[RPBE//r2SCAN+rVV10] (100)-oriented β-ZrF4 surface, ligand transfer F* + Al(CH3)2(OCH3) → OCH3* + AlF(CH3)2, which hands OCH3 to a top Zr atom (originally bonded to 6 F), 1.54 nm² surface cell (remark: r2SCAN+rVV10 missed its lab check on barriers; a higher saddle may lie on the way; a lower path may exist): activation barrier (from the adsorbed state) = 0.60 eV, transition-state energy (relative to the separated reactants) = -0.45 eV, reverse barrier (from the adsorbed products) = 0.37 eV